PBEsol run on CaZnAsH (space group R-3m) (remark: without LO-TO splitting) finished: top zone-centre optical mode = 1297 cm⁻¹
HSE06 run on Zr5CN4 (space group Immm), (010) surface, 9.1 Å film finished: calculated band-gap energy = 0.00 eV
PET-OMat-S (machine-learned potential) run on Zr4AlC2Sb (space group P-6m2), neutral Al-on-Sb antisite, 32-atom cell, from the pure elements finished: ΔEf = 0.00 eV
PBEsol run on (110)-oriented Pt3AgGa2 surface (space group P4/mmm), 6.1 Å thin film finished: calculated band-gap energy = 0.00 eV
PBEsol run on Sc3RuRh2Ga3 (space group P-62m), (10-10) surface, 18.9 Å film finished: calculated band-gap energy = 0.00 eV
PBEsol run on DyAl (space group Pm-3m) finished: electronic DOS in a window of about ±0.2 eV centered on the Fermi energy = 4.825 states/eV per atom, average vF = 0.633 10⁵ m/s, spin polarisation near the Fermi level = -91.05 %, largest on-site spin moment = 4.729 Bohr magnetons
rev-vdW-DF2 run on CoCrS2Br2 (space group P2_1/m) finished: largest on-site spin moment = 2.828 Bohr magnetons
PBEsol run on Na2Li2CaBi2 (space group R-3m), La_Ca center, 14.3% La doping finished: calculated width of the largest electronic gap close to EF = 0.423 eV, calculated occupied-unoccupied gap = 0.000 eV